Calculated properties

Calculations on an isolated Tc⁰–Cs⁰ atom pair (lowest electronic state found, interaction energy divided by the bare nuclear Coulomb repulsion) with scalar-relativistic r2SCAN (remark: not checked against measurements) yield a screening function (0.35 Å apart) of 0.0911, a screening function (0.4 Å apart) of 0.0718, a screening function (0.45 Å apart) of 0.0583, a screening function (0.5 Å apart) of 0.0482, a screening function (0.6 Å apart) of 0.0330 and a screening function (0.7 Å apart) of 0.0223.
Calculations on rhodium thermal ALD on Rh(111), metal precursor [RhCl(CO)₂]2, co-reactant N₂O (doses: 10 Pa for 2 s then 100 Pa for 10 s, with 5 s purges) with a mean-field microkinetic model on rev-vdW-DF2 (worse than guessing on published processes) (remark: this model missed its lab check; the model has no sink for the precursor's carbon, so any that stays limits growth; by-products leave only because the model's crowding weakens their binding; unlimited, CVD-like growth from an endless supply of gas) yield a net Rh growth per cycle (300 °C) of 4.9 atoms/nm² and a net Rh growth per cycle (400 °C) of 280 atoms/nm².
Calculations on an ordered monolayer of the thiol C12H26S (R-SH → RS* + H*, R = dodecyl, H* on a surface anion) on (001) face of bare monoclinic WO₃ (coverage 3.69 molecules nm⁻², 2 per surface cell) with r2SCAN+rVV10 on rev-vdW-DF2 geometries (remark: this kind of calculation missed its lab check; such changes were mostly too negative; protons moved, so the layer isn't quite the equation's product) yield a change in work function on coating (the step in the vacuum level, with no band bending) of -1.86 eV.
Calculations on a Ga vacancy near the interface of Al2O3 on GaN(0001) (4.2-Å depth in GaN relative to interface 2, (0001̄) (N-polar) GaN face adjoining Al₂O₃, bonded to 4 N atoms) with HSE06 (remark: one site in one model; shallow levels aren't counted; the defect moves or rebonds away from this site; includes a wider rearrangement of the stack) yield a stable charge with the Fermi level at the VBM of GaN of 4 e and a stable charge with the Fermi level at the CBM of GaN of -3 e.
Calculations on the gas-phase dissociative electron attachment e⁻ + ZrCl3(NHMe) → ZrCl3 + NHMe⁻ with PBE0-D3(BJ)//ωB97X-D3(BJ) (remark: not checked against measurements) yield a thermochemical threshold energy at 0 K of 3.67 eV.
With r2SCAN-D4/SMD//B3LYP-D4 with 12 explicit outer waters, we obtain for the aqueous equilibrium [La(H2O)9]³⁺ ⇌ [La(OH)(H2O)7]²⁺ + H2O + H⁺ (remark: the same calculation in ωB97M-V/SMD missed its lab check; the method's mean absolute error on like measurements is 2.6 log units) a pKa at 25 °C of 7.0.
Calculations on an O atom (bonded to 2 In and 2 Ga; 3.88 Å from the defect) at interstitial H (charge -1; as H on metal; nearest metals In at 1.8 Å, Zn at 2.0 Å, Ga at 2.9 Å, Ga at 3.0 Å and Ga at 3.2 Å) in amorphous-phase InGaZnO₄ with r2SCAN (remark: not checked against measurements; a learned potential made the glass; usually not the lowest form at this charge; includes a lasting rearrangement of the glass; without the cell's charged background, about 0.2 eV higher per unit of positive charge; with the core hole its sign may differ) yield an initial-state O 1s binding-energy shift (relative to its element's mean in the defect-free film) of 0.06 eV and an initial-state O 1s binding-energy shift (relative to the same atom without the defect) of 0.09 eV.
Calculations on an In atom (neighbours O at 2.13, 2.14, 2.17, 2.22 and 2.24 Å; nearest metal Zn at 3.18 Å; 2.02 Å from the defect) at an O vacancy (charge +2; the missing O was bonded to 2 In and 1 Ga; nearest metals Ga at 2.0 Å, In at 2.0 Å, In at 2.9 Å, In at 3.4 Å and Ga at 3.5 Å) in amorphous InGaZnO_x (In/Ga/Zn molar ratio 1/2/1) with r2SCAN ΔSCF (remark: not checked against measurements; a learned potential made the glass; includes a lasting rearrangement of the glass; without the cell's charged background, about 0.2 eV higher per unit of positive charge) yield a core-level In 3d binding-energy shift (relative to its element's mean in the defect-free film) of 0.79 eV.
Calculations on the reaction Ta-O + H2 → Ta-H + H-O of one molecule with one Ta-O bond in vitreous Ta₂O₅ (single 1.92 Å bond picked for low TS energy, attacked Ta 5-fold coordinated by O, leaving O 2-fold coordinated by Ta, bond angle at that O 132°) with rev-vdW-DF2 on r2SCAN+rVV10 geometries (remark: barely checked against measurements; a learned potential made the glass; probably about 0.2 eV too low, to judge by coupled cluster on molecules; the search is unsure in glasses with a metal; reducing the cations instead may be far more favourable; the attacked bond doesn't fully break) yield a transition-state energy (relative to the free gas and the empty glass) of 1.13 eV and an activation barrier (from the molecule's lowest state beside the bond) of 0.89 eV.
Calculations on the reaction Al(CH3)3Cl* + RuCl(CO)3* → Ru(CH3)Cl(CO)3* + Al(CH3)2Cl* on Al-terminated RuAl(100) with harmonic transition-state theory on optB88-vdW//rev-vdW-DF2 (remark: the same calculation in rev-vdW-DF2 missed its lab check on barriers) yield a log10 of the backward rate constant in s⁻¹ (300 °C, per site at unit coverages) of 8.0.
With ωB97X-D3(BJ), we obtain for gaseous VOBr2⁻ (triplet, anion of: dibromooxovanadium) a harmonic wavenumber (mode 1 of 6 in ascending order) of 68 cm-1, a harmonic wavenumber (mode 2 of 6 in ascending order) of 139 cm-1, a harmonic wavenumber (mode 3 of 6 in ascending order) of 161 cm-1, a harmonic wavenumber (mode 4 of 6 in ascending order) of 220 cm-1, a harmonic wavenumber (mode 5 of 6 in ascending order) of 330 cm-1 and a harmonic wavenumber (mode 6 of 6 in ascending order) of 1061 cm-1.
Calculations on one hydrogen atom incorporated on the nickel sublattice of NiAl at 0.2 Å below the Al/Ni-terminated (110) face (H sits at the side of the vacancy, whose formation is included) with RPBE on rescaled rev-vdW-DF2 geometries (remark: the same calculation in rev-vdW-DF2 missed its lab check on pure metals) yield a substitution energy (H taken from gaseous ½ H2, Ni returned to ferromagnetic solid Ni) of 0.85 eV and a segregation energy (from the like site 4.2 Å deep, negative if this site is favored) of -0.69 eV.
With r2SCAN+rVV10, we obtain for a single Mo adatom on W(110) under 1.5% of biaxial compression a distance to the nearest W atom (at its lowest site) of 2.45 Å, a height above the clean surface's outermost atom (at its lowest site) of 1.87 Å, a Bader charge (at its lowest site) of -0.07 e and a magnitude of its Hirshfeld spin moment (at its lowest site) of 0.00 μB.
Calculations on an O atom (bonded to 1 In, 2 Ga and 1 Zn; 2.67 Å from the defect) at an O vacancy holding two H (charge 0; as two H on metals; the missing O was bonded to 2 In and 1 Ga; nearest metals In at 1.8 Å, Ga at 2.1 Å, In at 2.4 Å, Ga at 3.1 Å and Zn at 3.4 Å) in amorphous In-Ga-Zn oxide (In:Ga:Zn = 3:1:2) with r2SCAN (remark: not checked against measurements; a learned potential made the glass; includes a lasting rearrangement of the glass; with the core hole its sign may differ) yield an initial-state O 1s binding-energy shift (relative to its element's mean in the defect-free film) of -0.25 eV and an initial-state O 1s binding-energy shift (relative to the same atom without the defect) of 0.01 eV.
Calculations on RuCl2(CO) adsorbed on Ru/Si-terminated CsCl-type RuSi(110) with optB88-vdW//rev-vdW-DF2 (remark: the same calculation in rev-vdW-DF2 missed its lab check) yield a formation energy (against Ru(s), CH4(g), H2O(g), HCl(g) and H2(g)) of -0.09 eV.
With CCSD(T)//PBE0-D3(BJ), we obtain for the gas-phase reaction B(OtBu)3 + NH3 → B(NH2)(OtBu)2 + tBuOH (remark: not checked against measurements; the barrier from the reactants' complex may be much higher) an activation enthalpy at 298 K (one step, from separated reactants) of 116.3 kJ/mol.
Calculations on an isolated pair of neutral Al and Ge atoms (lowest electronic state found, relative to the separate atoms) with scalar-relativistic PBE0 (remark: not checked against measurements) yield an interaction energy (0.2 Å apart) of 7951.9 eV, an interaction energy (0.25 Å apart) of 4993.1 eV, an interaction energy (0.3 Å apart) of 3266.0 eV, an interaction energy (0.35 Å apart) of 2208.0 eV, an interaction energy (0.4 Å apart) of 1540.4 eV and an interaction energy (0.45 Å apart) of 1111.3 eV.
Calculations on a Ga atom (bonded to 4 O; 2.82 Å from the defect) at interstitial H (charge -1; as H on metal; nearest metals Zn at 1.6 Å, Zn at 1.9 Å, Zn at 2.6 Å, Ga at 2.8 Å and Zn at 3.2 Å) in amorphous InGaZnO_x (In/Ga/Zn molar ratio 1/1/2) with r2SCAN (remark: such values missed their lab check; a learned potential made the glass; usually not the lowest form at this charge) yield a quadrupole coupling C_Q of ⁷¹Ga of 16.9 MHz and a field-gradient asymmetry η of 0.75.
With optB88-vdW//rev-vdW-DF2, we obtain for the reaction Ru(EtCp)* + O* → Ru(cyclo[C(CHCH3)CHCHCHCH])* + OH* on Ru(10-11) (remark: the same calculation in rev-vdW-DF2 missed its lab check; the barrier may be too low, as DFT didn't follow the whole path) an activation barrier from the separately adsorbed reactants of 1.46 eV.
With transition-state theory on r2SCAN+rVV10, we obtain for an individual H atom on the (111) surface of Ag (remark: this method missed its lab check on barriers) a rate per path of hopping in the easiest direction (25 °C) of 1.7e+11 s⁻¹ and a rate per path of hopping in the easiest direction (100 °C) of 4.1e+11 s⁻¹.
With r2SCAN, we obtain for an In atom (bonded to 6 O at 2.18 to 2.24 Å) in amorphous In-Ga-Zn oxide (In:Ga:Zn = 5:1:6) (defect-free, quenched sample 2) (remark: such values missed their lab check, which had only other elements; a learned potential made the glass) a quadrupole coupling C_Q of ¹¹⁵In of 113 MHz and a field-gradient asymmetry η of 0.67.
With RPBE//rev-vdW-DF2, we obtain for CH₂N(CH₂)CHC(CH₂)O* → CH₂NCHC(CH₂)O* + CH₂* on Cu(111) an activation barrier from the adsorbed reactant of 1.60 eV.
With r2SCAN+rVV10, we obtain for an individual tungsten atom adsorbed on the (110) surface of tantalum under an equibiaxial compressive strain of 1.5% (remark: this method missed its lab check on metal adatoms) an adsorption energy from the free atom (negative if bound) of -6.524 eV.
With LDA on rescaled PBEsol geometries, we obtain for the (3 2 3̄)-oriented surface of WSi₂ (C11b structure, unreconstructed, vicinal to (110)) (remark: not checked against measurements) a surface energy of 2.83 J/m2.
Calculations on an O atom (bonded to 2 In and 1 Ga; 3.05 Å from the defect) at interstitial H (charge +1; as a hydroxyl; nearest metals Ga at 2.4 Å, Ga at 2.5 Å, In at 2.5 Å, In at 2.6 Å and Ga at 3.1 Å) in amorphous InGaO_x (In/Ga = 1/1) with r2SCAN (remark: not checked against measurements; a learned potential made the glass; without the cell's charged background, about 0.2 eV higher per unit of positive charge; with the core hole its sign may differ) yield an initial-state O 1s binding-energy shift (relative to its element's mean in the defect-free film) of 0.63 eV and an initial-state O 1s binding-energy shift (relative to the same atom without the defect) of 0.08 eV.
With TASK, we obtain for the H-decorated Sn_In defect in the near-interface region of a-Al₂O₃ on bixbyite In₂O₃(001) (0.9 Å away from interface 1, within the bixbyite In₂O₃) (remark: one site in one model; one charge is only metastable; the passivant doesn't stay bonded at the defect; its depth differs with its charge; the same calculation in HSE06 missed its lab check) a transition level above valence band of bixbyite In2O3 (+2/+1) of 4.75 eV.
With PBEsol, we obtain for the band of the twist of NH2 bonded to two Mo (one mode per cell) at the reacting site after the step NH3 → NH2* + H* (NH3 dissociates at a bond to H) on Mo(110) with no preadsorbed species (A_cell = 1.1 nm²) (remark: not checked against measurements; the product may have lower forms) an infrared intensity (per cell, field normal to the surface) of 0.1 km/mol.
Calculations on the reaction MoO2(acac)2 → MoO(acac)2* + O* (with further changes of bonds; MoO2(acac)2 = bis(acetylacetonato)dioxomolybdenum) on clean C54-TiSi₂(001) (slab cell with a surface area of 1.57 nm²) with rev-vdW-DF2//r2SCAN+rVV10 (remark: r2SCAN+rVV10 missed its lab check on barriers; a higher saddle may lie on the way; its electronic state is in doubt; other bonds change too; the slab has a lower form) yield a transition-state energy (relative to the separated reactants) of -5.21 eV and a largest barrier from a minimum on the path itself of 0.06 eV.
With HSE06, we obtain for Zn_Al–Hᵢ in wurtzite AlN (charge-state-specific ground-state geometry) (remark: the pair may not be bound; not checked against measurements) a transition level above the valence band top at a hydrostatic volume change of -1.5% (0/-2) of 4.056 eV, a transition level above the valence band top at a hydrostatic volume change of +1.5% (0/-2) of 4.053 eV, a transition level above the valence band top at -2% biaxial strain in the (001) plane (0/-2) of 4.229 eV, a transition level above the valence band top at +2% biaxial strain in the (001) plane (0/-2) of 3.849 eV, a transition level above the valence band top at -1% strain under uniaxial stress along [100] in the most favourable orientation (0/-2) of 4.092 eV and a transition level above the valence band top at +1% strain under uniaxial stress along [100] in the most favourable orientation (0/-2) of 4.017 eV.
Calculations on substitutional Ru on Ni sites at the (110) twin boundary of MnP-type NiSi (substitutional at a Ni site 2.7 Å from the GB plane, one solute per 0.68 nm²) with r2SCAN (remark: not checked against measurements) yield a segregation energy from a substitutional site in bulk NiSi (negative if bound) of 0.00 eV.
With r2SCAN+rVV10, we obtain for an isolated slab with 8 metal-atom layers built from bulk ferroelectric Pca21 ZrO₂ in the (110) orientation (clean slab with relaxed in-plane lattice vectors, areas from the initial (as-cut) cell, polar axis along [001]) (remark: not checked against measurements) a mean cation Bader charge in cation layer 1 (counted from the surface, mean of both faces) of 2.59 e, a mean cation Bader charge in cation layer 2 (counted from the surface, mean of both faces) of 2.67 e, a mean cation Bader charge in cation layer 3 (counted from the surface, mean of both faces) of 2.68 e and a mean cation Bader charge in cation layer 4 (counted from the surface, mean of both faces) of 2.68 e.
With r2SCAN+rVV10//rev-vdW-DF2, we obtain for the surface reaction CH₂N(ads) → CH₂(ads) + N(ads) on TiN(100) with mixed N/Ti termination (remark: the same calculation in rev-vdW-DF2 missed its lab check; a much lower path may exist) an activation barrier from the adsorbed reactant of 2.77 eV.